[PET-OMat-S (machine-learned potential)] triclinic VZnO₃ [#2] (remark: without LO-TO splitting): top zone-centre optical mode = 841 cm-1
[DFT (PBEsol)] tetragonal Pd₂ZrMg [#123] (remark: without LO-TO splitting): top zone-centre optical mode = 271 cm-1
[PET-MAD-S 1.6 (machine-learned potential)] monoclinic Y₆CSe₃S₂ [#12] (remark: without LO-TO splitting): top zone-centre optical mode = 397 cm-1
[MACE-MPA-0 (machine-learned potential)] V3Mo2Ru [P4/mmm] (remark: without LO-TO splitting): top zone-centre optical mode = 324 cm-1
[DFT (PBEsol)] tetragonal AlW₂V₃ [#123] (remark: without LO-TO splitting): top zone-centre optical mode = 354 cm-1
[DFT (PBEsol)] orthorhombic Rh₃TiZr₂ [#71] (remark: without LO-TO splitting): top zone-centre optical mode = 277 cm-1
[DFT (PBEsol)] orthorhombic Pb₅S₄Te [#71] (remark: without LO-TO splitting): top zone-centre optical mode = 222 cm-1
[DFT (PBEsol)] IrCo8 [I4/mmm] (remark: without LO-TO splitting): top zone-centre optical mode = 284 cm-1
[PET-OMAD-S (machine-learned potential)] monoclinic Pb₇Se₆Te [#12] (remark: without LO-TO splitting): top zone-centre optical mode = 126 cm-1
[PBEsol+SOC] Au2Zn2In [P4/mbm] (remark: without LO-TO splitting): top zone-centre optical mode = 185 cm-1
[r2SCAN+rVV10] monoclinic InSbTe₂ [#11] (remark: without LO-TO splitting): top zone-centre optical mode = 144 cm-1
[PET-MAD-S 1.6 (machine-learned potential)] tetragonal Ga₂AuPt₂ [#127] (remark: without LO-TO splitting): top zone-centre optical mode = 233 cm-1
[MACE-MPA-0 (machine-learned potential)] TiNi3Zn2 [P4/mmm] (remark: without LO-TO splitting): top zone-centre optical mode = 226 cm-1
[MACE-MPA-0 (machine-learned potential)] triclinic copper(II) tantalate (CuTa₂O₆) [#2] (remark: not the ground state; without LO-TO splitting): top zone-centre optical mode = 821 cm-1
[DFT (PBEsol)] monoclinic Al₂Ni₃Co₂ [#12] (remark: without LO-TO splitting): top zone-centre optical mode = 363 cm-1
[MACE-MPA-0 (machine-learned potential)] YTi2Ru3 [P4/mmm] (remark: without LO-TO splitting): top zone-centre optical mode = 291 cm-1
[DFT (PBEsol)] orthorhombic Au₂InSb [#59] (remark: without LO-TO splitting): top zone-centre optical mode = 176 cm-1
[PET-MAD-S 1.6 (machine-learned potential)] orthorhombic TiSiC₂ [#26] (remark: without LO-TO splitting): top zone-centre optical mode = 868 cm-1
[MACE-MPA-0 (machine-learned potential)] monoclinic Zr₅S₂ [#15] (remark: doubtful: it relaxed to a cell whose proportions differ from the given one's by over 8%; without LO-TO splitting): top zone-centre optical mode = 287 cm-1
[PET-OMat-S (machine-learned potential)] tetragonal Hf₄GeSi [#124] (remark: without LO-TO splitting): top zone-centre optical mode = 338 cm-1
[SevenNet-0 (machine-learned potential)] orthorhombic Al₆Ir₅ [#71] (remark: without LO-TO splitting): top zone-centre optical mode = 353 cm-1
[DFT (PBEsol)] rhombohedral GaPd₂RhSc₄ [#166] (remark: without LO-TO splitting): top zone-centre optical mode = 246 cm-1
[DFT (PBEsol)] YScAgZn [F-43m] (remark: without LO-TO splitting): top zone-centre optical mode = 179 cm-1
[rVV10] B7N4P3 [Cm] (remark: without LO-TO splitting): top zone-centre optical mode = 1331 cm-1